We ran r2SCAN molecular dynamics on one impact of a neutral 25 eV Ar atom on α-quartz SiO2(0001) with 9.7 geminal silanols per nm², after adding 5.6 HCl per nm² (incident along the normal, aimed at a point 0.1 Å from the highest Si atom, on a line that passes 1.22 Å from Cl 0.6 Å above the top and 0.10 Å from Si 1.1 Å below the top, slab at 0 K, depths below the host's highest atom, negative above it) (remark: the total energy wasn't well conserved; one trajectory, not a mean) and found that its slab kinetic energy at 329.4 fs is 5.52 eV and its slab kinetic energy at 532.6 fs is 3.65 eV.